triple perovskite Ba3Nb2NiO9, [11-20] axis strained by -2.25%, remaining dimensions unchanged
functional: r2SCAN meta-GGA
avg. NN distance rNN: 2.140 Å
min. Ba–1NN distance: 2.815 Å
maximum first-shell Ba–neighbour separation r_max: 2.900 Å

FeMnMoZn in F-43m, under biaxial strain of -4.5% in the (001) plane
functional: vdW-DF2
DOS within ~0.2 eV of EF: 1.082 states/eV per atom
⟨vF⟩: 2.196 10⁵ m/s
degree of spin polarisation around EF: -49.86 %
maximum site-projected spin moment: 1.137 Bohr magnetons
magnetocrystalline anisotropy per atom (positive favours an easy axis over an easy plane): 0.129 meV atom⁻¹
volumetric magnetocrystalline anisotropy Kmc (positive for easy axis, negative for easy plane): 1.680 MJ/m³